{"compound": "aqueous [Ge(C6H4O2)(OH)2(H2O)]", "system": "trigonal bipyramidal, singlet, ligand bound by 2 phenolic O; ligand, in any protonation state: catecholate", "method": "B3LYP-D4/C-PCM with no outer waters", "internuclear distance between the most positively charged H and the O bonded to it [Å]": 0.974, "zero-point vibrational energy [kJ mol⁻¹]": 369.3, "Ge coordination number": 5}
{"compound": "aqueous species MoF2(OH)3(H2O)⁻", "system": "distorted octahedral, triplet", "method": "B3LYP-D4/C-PCM with no outer waters", "internuclear distance between the most positively charged H and the O bonded to it [Å]": 0.971, "zero-point vibrational energy [kJ mol⁻¹]": 176.0, "Mo coordination number": 6}
{"compound": "aqueous [Cu(C6H4N3)(H2O)]", "system": "linear, singlet, ligand bound by 1 ring N; ligand, in any protonation state: benzotriazole", "method": "B3LYP-D4/C-PCM with no outer waters", "internuclear distance between the most positively charged H and the O bonded to it [Å]": 0.973, "zero-point vibrational energy [kJ mol⁻¹]": 314.5, "Cu coordination number": 2}
{"compound": "aqueous [ZrF3(OH)2(H2O)]⁻", "system": "octahedral, singlet", "method": "B3LYP-D4/C-PCM with no outer waters", "internuclear distance between the most positively charged H and the O bonded to it [Å]": 0.971, "zero-point vibrational energy [kJ mol⁻¹]": 137.1, "Zr coordination number": 6}
{"compound": "C6H15NO3 (solvent: water)", "system": "singlet, protonated at alcohol O ×3; ligand, in any protonation state: triethanolamine", "method": "B3LYP-D4/C-PCM with no outer waters", "internuclear distance between the most positively charged H and the O bonded to it [Å]": 0.968, "zero-point vibrational energy [kJ mol⁻¹]": 579.6}
{"compound": "aqueous [In(H2PO4)2(H2O)4]⁺", "system": "octahedral, singlet, ligand bound by 2 phosphoryl O, protonated at phosphoryl O ×4; ligand, in any protonation state: phosphate", "method": "B3LYP-D4/C-PCM with no outer waters", "internuclear distance between the most positively charged H and the O bonded to it [Å]": 0.973, "zero-point vibrational energy [kJ mol⁻¹]": 467.1, "In coordination number": 6}
{"compound": "[Ca(C4H4O6)(H2O)5](aq)", "system": "dodecahedral, singlet, ligand bound by 2 alcohol OH and 1 carboxyl O, protonated at coordinated alcohol O ×2; ligand, in any protonation state: L-tartrate", "method": "B3LYP-D4/C-PCM with no outer waters", "internuclear distance between the most positively charged H and the O bonded to it [Å]": 0.969, "zero-point vibrational energy [kJ mol⁻¹]": 552.2, "Ca coordination number": 8}
{"compound": "[Pt(SO4)(H2O)3](aq)", "system": "square planar, singlet, ligand bound by 1 sulfuryl O; ligand, in any protonation state: sulfate", "method": "B3LYP-D4/C-PCM with no outer waters", "internuclear distance between the most positively charged H and the O bonded to it [Å]": 0.976, "zero-point vibrational energy [kJ mol⁻¹]": 248.2, "Pt coordination number": 4}